DFT results

1. C54 TiSi2(010) slab [#70], slab thickness = 6.2 Å: DFT-PBE density of states within about 0.2 eV of the Fermi level 0.610 states/eV per atom
2. Hf2SSeTe2 [#8]: r2SCAN+rVV10 density of states within about 0.2 eV of the Fermi level 0.108 states/eV per atom
3. HfTa2C3 [I4/mmm], (001) surface, 6.7 Å film: rev-vdW-DF2 (remark: doubtful: the k-mesh, or the interpolation on it, may be too coarse) density of states within about 0.2 eV of the Fermi level 0.236 states/eV per atom
4. Sr-La compound SrLa [#187], (11-20) facet, slab thickness = 11.6 Å: DFT-PBEsol density of states within about 0.2 eV of the Fermi level 1.905 states/eV per atom
5. Ni-Cu compound NiCu2 [#71], (100) facet, slab thickness = 6.2 Å: DFT-PBE (remark: doubtful) density of states within about 0.2 eV of the Fermi level 0.696 states/eV per atom
6. Zn-Al compound Zn2Al3, slab model of the (010) surface, ~14 Å thick ({110} of the parent cubic lattice), outermost Al replaced by Sn: DFT-PBE density of states within about 0.2 eV of the Fermi level 0.332 states/eV per atom
7. BaCaSi4 [C2221], (110) surface, 19.5 Å film: WC density of states within about 0.2 eV of the Fermi level 0.277 states/eV per atom
8. Co-Cu compound CoCu2 [#164], (0001) facet, slab thickness = 12.7 Å: revPBE density of states within about 0.2 eV of the Fermi level 0.851 states/eV per atom, spin polarisation near the Fermi level -60.52 %, largest spin moment on one atom 1.631 μB